At the transition-state theory on rev-vdW-DF2//r2SCAN+rVV10 level, the reaction [C2H5O]* + HfCl4 → Cl* + [C2H5O]HfCl3 at a full inhibitor layer of ethanol (bound by EtOH → C2H5O* + ½ H2; 6.7 per nm²), less one molecule per cell, on clean (100)-oriented TiN surface (in-plane cell area 1.78 nm², pressure of the gas 10 Pa) (remark: not checked against measurements; from a constrained structure, not a true saddle; the constraint may raise the top; the products lie above the transition state; with estimated vibrations) shows a lg(k/s⁻¹) for the reaction starting from the adsorbed state, 250 °C of 7.0. At the r2SCAN+rVV10 level, tetrakis(dimethylamido)hafnium adsorbed on a full inhibitor layer of (3-aminopropyl)triethoxysilane (bound by APTES + H* → SiC7H18NO2* + C2H6O; 1.7 per nm²), less one molecule per cell, on amorphous HfO2 with 6.7 OH per 100 Å² of surface (1.19 nm² supercell) (remark: one patch of a glass that a learned potential made; the reference layer relaxed to a lower form) shows a d(N_ads–H_surf), shortest of 1.68 Å, a d(Hf_ads–O_surf), shortest of 2.28 Å, a precursor Hf height above the top non-hydrogen atom of the undisturbed layer of -0.1 Å and a net Bader charge of the adsorbed molecule of 0.04 e. According to transition-state theory on optB88-vdW//r2SCAN+rVV10, the reaction Ta(NMe2)5 → Ta(NMe2)4* + NMe2* (Ta(NMe2)5 = pentakis(dimethylamido)tantalum) at a full inhibitor layer of butanethiol (bound by BuSH → C4H9S* + ½ H2; 6.1 per nm²) on bare W(110) (1.48 nm² cell, gas at 10 Pa) (remark: not checked against measurements; a surface atom is drawn up, over an unknown barrier; from a constrained structure, not a true saddle; its electronic state is in doubt; with estimated vibrations) has a lg(k/s⁻¹) for the reaction starting from the adsorbed state, 250 °C of -91.7. According to transition-state theory on r2SCAN+rVV10, trihydrido(trimethylamine)aluminium adsorbed on a full inhibitor layer of (dimethylamino)trimethylsilane (bound by SiMe3(NMe2) + H* → SiC3H9* + C2H7N; 2.8 per nm²) on amorphous SiO2 with 4.1 OH per 100 Å² of surface (in-plane cell area 1.45 nm², pressure of the gas 10 Pa) (remark: not checked against measurements; one patch of a glass that a learned potential made; the slab has a lower form; with estimated vibrations) has a common logarithm of the fraction of sites occupied by the intact molecule at equilibrium at 250 °C, disregarding reactions of -9.0. At the transition-state theory on r2SCAN+rVV10 level, the reaction Hf(NEtMe)4 → C12H31HfN4* + H* (by C-H scission, on the surface's metal atoms; Hf(NEtMe)4 = tetrakis(ethylmethylamido)hafnium) on (2×1) oxygen-covered Mo(110) surface (½ ML in threefold sites) (in-plane cell area 1.12 nm², pressure of the gas 10 Pa) (remark: this method missed its lab check on sticking probabilities; assumes that the H is carried off; crowded by its periodic images; other bonds change too; with estimated vibrations) shows a base-10 logarithm of the per-site net rate in s⁻¹ at 150 °C, assuming no competing reactions of 4.1, a base-10 logarithm of the per-site net rate in s⁻¹ at 250 °C, assuming no competing reactions of 4.1, a base-10 logarithm of the per-site net rate in s⁻¹ at 350 °C, assuming no competing reactions of 4.0 and a base-10 logarithm of the per-site net rate in s⁻¹ at 450 °C, assuming no competing reactions of 4.0. At the transition-state theory on HSE06-D3(BJ)//r2SCAN+rVV10 level, the reaction [C6H5N]H* + Ru(EtCp)2 → [C6H5N]Ru(EtCp)* + EtCpH (Ru(EtCp)2 = bis(ethylcyclopentadienyl)ruthenium) at a full inhibitor layer of aniline (bound by aniline → C6H6N* + H*; 2.7 per nm²), less one molecule per cell, on clean a-Al2O3 surface (in-plane cell area 1.11 nm², pressure of the gas 10 Pa) (remark: not checked against measurements; crowded by its periodic images; one patch of a glass that a learned potential made; with estimated vibrations) shows an Arrhenius activation energy of the surface reaction starting from the adsorbed state at 250 °C of 3.93 eV and a lg(k/s⁻¹) for the reaction starting from the adsorbed state, 250 °C of -24.2. At the transition-state theory on ωB97M-V//r2SCAN+rVV10 level, the reaction MoO2(acac)* + H2 → MoHO2* + Hacac on amorphous Si3N4 with 4.3 NH2 and 4.3 NH per nm², carrying the product of N-H* + MoO2(acac)2 → N-MoO2(acac)* + Hacac (in-plane cell area 2.33 nm², pressure of the gas 10 Pa) (remark: not checked against measurements; its edge-sharing tetrahedra may be unusually reactive; one patch of a glass that a learned potential made; the precursor's own reaction is doubtful; the reference surface relaxed to a lower form; the slab has a lower form) shows a base-10 logarithm of the per-site net rate in s⁻¹ at 150 °C, assuming no competing reactions of -15.8, a base-10 logarithm of the per-site net rate in s⁻¹ at 250 °C, assuming no competing reactions of -12.2, a base-10 logarithm of the per-site net rate in s⁻¹ at 350 °C, assuming no competing reactions of -9.8 and a base-10 logarithm of the per-site net rate in s⁻¹ at 450 °C, assuming no competing reactions of -8.1. At the transition-state theory on optB88-vdW//r2SCAN+rVV10 level, the reaction Mo(PhEt)2 → C16H19Mo* + H* (by C-H scission; Mo(PhEt)2 = bis(ethylbenzene)molybdenum) on clean (111) facet of Cu (in-plane cell area 1.48 nm², pressure of the gas 10 Pa) (remark: r2SCAN+rVV10 missed its lab check on sticking probabilities; the path was followed in a higher electronic state; the saddle may be that of another motion; with estimated vibrations) shows a decadic logarithm of the reverse reaction rate constant, k in s⁻¹, at 250 °C of 2.1. At the rev-vdW-DF2//r2SCAN+rVV10 level, the reaction MoCl3(μ-O)* + H2 → MoHCl2(μ-O)* + HCl on Si(100)-(2×1), with one H on each dimer atom, carrying the product of MoOCl4 → MoOCl3* + Cl* (opening one of the surface's Si-Si bonds) (1.18 nm² supercell) (remark: not checked against measurements; other bonds change too; the precursor's own reaction is doubtful) shows a final-state energy with products adsorbed, relative to reactants at infinite separation of 0.64 eV and a product desorption energy of 0.31 eV. At the r2SCAN+rVV10 level, bis(ethylcyclopentadienyl)ruthenium adsorbed on a full inhibitor layer of phenylphosphonic acid (bound by PhPO3H2 → PC6H6O3* + ½ H2; 1.9 per nm²), less one molecule per cell, on clean (0001) facet of Ru (1.57 nm² supercell) shows a d_min(Ru_mol–Ru_surf) of 2.48 Å, a precursor Ru height above the top non-hydrogen atom of the undisturbed layer of -2.2 Å and a net Bader charge of the adsorbed molecule of -0.17 e.